Crystal & System & Method & Remark & Molecular adsorption energy (negative if bound) [eV] \\
\hline
Cu(100)-c(2×2)-Cl (fourfold hollow sites) & HfCl4 adsorbed, simulation cell cross-section 1.01 nm² & rev-vdW-DF2//r2SCAN+rVV10 & not checked against measurements & -0.37 \\
amorphous SiO₂ surface with an OH density of 4.1 nm⁻² & tris(methylcyclopentadienyl)yttrium adsorbed, simulation cell cross-section 1.45 nm² & ωB97M-V//r2SCAN+rVV10 & not checked against measurements; one patch of a glass that a learned potential made; the slab has a lower form & -1.54 \\
O-Ru(cymene)(chd·H)*-decorated amorphous TiO₂ (4.1 OH per nm²), made by O-H* + Ru(cymene)(chd) → O-Ru(cymene)(chd·H)* & H2 adsorbed, simulation cell cross-section 1.46 nm² & HSE06-D3(BJ)//r2SCAN+rVV10 & not checked against measurements; one patch of a glass that a learned potential made & -0.11 \\
(2×1) oxygen-covered Mo(110) surface (½ ML in threefold sites) & MoO2Cl2 adsorbed on a full inhibitor layer of aniline (bound by aniline → C6H6N* + ½ H2; 3.9 per nm²), simulation cell cross-section 1.82 nm² & r2SCAN+rVV10 & not checked against measurements & -0.56 \\
NH₂/NH-terminated amorphous Si₃N₄ (4.3 NH₂/nm², 4.3 NH/nm²) & bis(ethylcyclopentadienyl)ruthenium adsorbed on a full inhibitor layer of octylphosphonic acid (bound by OctPO3H2 + NH2* → PC8H18O3* + NH3; 4.3 per nm²), simulation cell cross-section 1.16 nm² & rev-vdW-DF2//r2SCAN+rVV10 & not checked against measurements; one patch of a glass that a learned potential made; the slab has a lower form & -0.53 \\
clean (101̄0) surface of ruthenium & HfCl4 adsorbed on a full inhibitor layer of (dimethylamino)trimethylsilane (bound by SiMe3(NMe2) → SiC5H14N* + ½ H2; 2.2 per nm²), simulation cell cross-section 0.92 nm² & r2SCAN+rVV10 & not checked against measurements; it binds more strongly between the inhibitors; r2SCAN+rVV10's magnetism here may be an artefact & -0.94 \\
clean TiN (100) facet & tricarbonyl(1,3-cyclohexadiene)ruthenium adsorbed on a full inhibitor layer of ethanol (bound by EtOH → C2H5O* + ½ H2; 6.7 per nm²), simulation cell cross-section 1.78 nm² & r2SCAN+rVV10 & not checked against measurements; its electronic state is in doubt & -0.48 \\
amorphous HfO₂ surface with an OH density of 6.7 nm⁻² & trimethylindium adsorbed on a full inhibitor layer of (dimethylamino)trimethylsilane (bound by SiMe3(NMe2) + H* → SiC3H9* + C2H7N; 2.5 per nm²), simulation cell cross-section 1.19 nm² & HSE06-D3(BJ)//r2SCAN+rVV10 & not checked against measurements; one patch of a glass that a learned potential made & -0.83 \\
wurtzite CoO(0001) with 5.7 bridging OH per nm² (a model of cobalt's native oxide), carrying the product of O-H* + Mo(NMe2)4 → O-Mo(NMe2)3* + HNMe2 & H2 adsorbed, simulation cell cross-section 1.40 nm² & optB88-vdW//r2SCAN+rVV10 & not checked against measurements; the precursor's own reaction is doubtful; the reference surface relaxed to a lower form; this method nearly closes the oxide's gap & -0.12 \\
amorphous MoO₃ with 4.1 OH/nm² (model of the native oxide on Mo) & bis(ethylcyclopentadienyl)ruthenium adsorbed on a full inhibitor layer of bis(dimethylamino)dimethylsilane (bound by SiMe2(NMe2)2 + H* → SiC4H12N* + C2H7N; 2.0 per nm²), simulation cell cross-section 1.46 nm² & rev-vdW-DF2//r2SCAN+rVV10 & not checked against measurements; one patch of a glass that a learned potential made & -0.68 \\
bare Co(0001) & MoCl5 adsorbed on a full inhibitor layer of ethanol (bound by EtOH → C2H5O* + ½ H2; 5.4 per nm²), 1.47 nm² cell & r2SCAN+rVV10 & not checked against measurements; it binds more strongly between the inhibitors; the adsorbed precursor is ionized, so this holds only at about one per cell & -1.90 \\
Si(100)-2×1 fully covered by H–Si–Si–OH dimers with the same orientation along the row & tetrakis(dimethylamido)hafnium adsorbed on a full inhibitor layer of (dimethylamino)trimethylsilane (bound by SiMe3(NMe2) + H* → SiC3H9* + C2H7N; 3.4 per nm²), less one molecule per cell,, simulation cell cross-section 1.18 nm² & r2SCAN+rVV10 & not checked against measurements & -0.83 \\
Si0.5Ge0.5(100), with OH on each dimer's Si and H on its Ge, on alternate sides of the row & tricarbonyl(trimethylenemethane)ruthenium adsorbed on a full inhibitor layer of (dimethylamino)trimethylsilane (bound by SiMe3(NMe2) + H* → SiC3H9* + C2H7N; 3.3 per nm²), 1.22 nm² cell & rev-vdW-DF2//r2SCAN+rVV10 & not checked against measurements; one random arrangement of the alloy & -0.41 \\
GaN(0001), with OH on three in four of the top Ga atoms and H2O on the rest & HfCl4 adsorbed, 1.05 nm² cell & rev-vdW-DF2//r2SCAN+rVV10 & not checked against measurements; includes a surface proton's move; the polar slab has an unscreened field; the slab has a lower form & -1.71 \\
clean (110) surface of tungsten & (cyclopentadienyl)trimethoxohafnium adsorbed on a full inhibitor layer of butanethiol (bound by BuSH → C4H9S* + ½ H2; 6.1 per nm²), less one molecule per cell,, simulation cell cross-section 1.48 nm² & rev-vdW-DF2//r2SCAN+rVV10 & not checked against measurements; the reference layer relaxed to a lower form & -0.64 \\
amorphous WO₃ with an OH density of 4.1 nm⁻², as a model of native W oxide & tricarbonyl(1,3-cyclohexadiene)ruthenium adsorbed, simulation cell cross-section 1.46 nm² & HSE06-D3(BJ)//r2SCAN+rVV10 & not checked against measurements; one patch of a glass that a learned potential made & -0.95 \\